DFT results

ordered Mg₂.₅Zn₀.₅N₂ (Pmmn), point defect Clᵢ | the study of a defect (r2SCAN, against HSE06's band edges, with one trapped carrier's self-interaction removed) | E_form (mid-gap Fermi level, growth conditions favoring the defect): 3.89 eV | formation energy of the interstitial with the Fermi level at midgap, referenced to the pure element: 1.27 eV
Ag₃SbSe₄ (I-42m), point defect Hᵢ | the study of a defect (r2SCAN, against HSE06's band edges) | E_form (mid-gap Fermi level, growth conditions favoring the defect): 1.01 eV
CuGaOS (P2₁/c), point defect Alᵢ | the study of a defect (r2SCAN, against HSE06's band edges) | E_form (mid-gap Fermi level, growth conditions favoring the defect): 6.16 eV | formation energy of the interstitial with the Fermi level at midgap, referenced to the pure element: 1.59 eV
ordered Mg₀.₅Zn₀.₅Se (Pmn2₁), point defect As_{Se} | the study of a defect (r2SCAN+rVV10, against HSE06's band edges) | E_form (mid-gap Fermi level, growth conditions favoring the defect): 0.76 eV | formation energy of the defect on its preferred site (Fermi level at midgap, most favourable chemical potentials): 0.76 eV
Ag₂CdSnTe₄ (I-42m), point defect Cuᵢ | the study of a defect (r2SCAN, against HSE06's band edges) | E_form (mid-gap Fermi level, growth conditions favoring the defect): 0.75 eV | formation energy of the interstitial with the Fermi level at midgap, referenced to the pure element: 0.60 eV
La₃InO₆ (Cmc2₁), point defect Clᵢ | the study of a defect (r2SCAN, against HSE06's band edges) | E_form (mid-gap Fermi level, growth conditions favoring the defect): 3.10 eV | chlorine interstitial defect formation energy relative to the pure element, with the Fermi level at midgap: 1.23 eV
luzonite-type In₀.₇₅Ga₀.₂₅As (P-43m), point defect Cdᵢ | the study of a defect (r2SCAN+rVV10, against HSE06's band edges) | E_form (mid-gap Fermi level, growth conditions favoring the defect): 1.39 eV | formation energy of the interstitial with the Fermi level at midgap, referenced to the pure element: 1.39 eV
orthorhombic SiS₂, point defect Hᵢ | the study of a defect (r2SCAN+rVV10, against HSE06's band edges) | E_form (mid-gap Fermi level, growth conditions favoring the defect): 2.02 eV
monoclinic LaTaO4 (P21/c), Sc on Ta's site | the study of a defect (r2SCAN, against HSE06's band edges) | E_form (mid-gap Fermi level, growth conditions favoring the defect): 0.23 eV
keatite (SiO₂), substitutional vanadium on the Si site | the study of a defect (r2SCAN, against HSE06's band edges) | E_form (mid-gap Fermi level, growth conditions favoring the defect): 1.10 eV
Ca2SnO4 (Pbam), Rh on Sn's site | the study of a defect (r2SCAN, against HSE06's band edges) | E_form (mid-gap Fermi level, growth conditions favoring the defect): 0.20 eV
rhombohedral BiAlO₃, point defect Feᵢ | the study of a defect (r2SCAN, against HSE06's band edges) | E_form (mid-gap Fermi level, growth conditions favoring the defect): 3.02 eV | formation energy of the interstitial with the Fermi level at midgap, referenced to the pure element: 2.01 eV
α-Bi₂Ti₄O₁₁, point defect Sb_{Ti} | the study of a defect (r2SCAN, against HSE06's band edges) | E_form (mid-gap Fermi level, growth conditions favoring the defect): -0.65 eV
CdZn7O8 (Cm), O vacancy | the study of a defect (r2SCAN, against HSE06's band edges) | E_form (mid-gap Fermi level, growth conditions favoring the defect): 0.52 eV
NiAs-type MgTe (P63/mmc), Tl on Mg's site | the study of a defect (r2SCAN+rVV10, against HSE06's band edges, with one trapped carrier's self-interaction removed) | E_form (mid-gap Fermi level, growth conditions favoring the defect): 1.03 eV
Zn4SeS3 (R3m), interstitial Mg | the study of a defect (r2SCAN, against HSE06's band edges) | E_form (mid-gap Fermi level, growth conditions favoring the defect): 2.19 eV | formation energy of the interstitial with the Fermi level at midgap, referenced to the pure element: 0.80 eV
Al₂GeSe (I-42d), point defect Si_{Se} | the study of a defect (r2SCAN, against HSE06's band edges) | E_form (mid-gap Fermi level, growth conditions favoring the defect): 1.46 eV
Hf₂ON₂ (P1), point defect Alᵢ | the study of a defect (r2SCAN, against HSE06's band edges) | E_form (mid-gap Fermi level, growth conditions favoring the defect): 2.19 eV | formation energy of the interstitial with the Fermi level at midgap, referenced to the pure element: 0.49 eV
PbS₂ (I4/mcm), point defect Liᵢ | the study of a defect (r2SCAN, against HSE06's band edges) | E_form (mid-gap Fermi level, growth conditions favoring the defect): 1.31 eV | formation energy of the interstitial with the Fermi level at midgap, referenced to the pure element: -0.96 eV
MgGaAlO₄ (P4₁22), point defect Li_{Mg} | the study of a defect (r2SCAN, against HSE06's band edges, with one trapped carrier's self-interaction removed) | E_form (mid-gap Fermi level, growth conditions favoring the defect): 0.48 eV
NbSe₂Br₂ (P-1), point defect Hᵢ | the study of a defect (r2SCAN+rVV10, against HSE06's band edges) | E_form (mid-gap Fermi level, growth conditions favoring the defect): 1.53 eV
ZnTa₂O₆ (Pbcn), point defect Agᵢ | the study of a defect (r2SCAN, against HSE06's band edges) | E_form (mid-gap Fermi level, growth conditions favoring the defect): 2.56 eV | formation energy of the interstitial with the Fermi level at midgap, referenced to the pure element: 2.56 eV
ordered MgTe₀.₅Se₀.₅ (R3m), point defect N_{Se} | the study of a defect (r2SCAN+rVV10, against HSE06's band edges, with one trapped carrier's self-interaction removed) | E_form (mid-gap Fermi level, growth conditions favoring the defect): 1.32 eV
AgMg₂AlTe₄ (I-42m), point defect Agᵢ | the study of a defect (r2SCAN+rVV10, against HSE06's band edges, with one trapped carrier's self-interaction removed) | E_form (mid-gap Fermi level, growth conditions favoring the defect): 1.08 eV | formation energy of the interstitial with the Fermi level at midgap, referenced to the pure element: 1.08 eV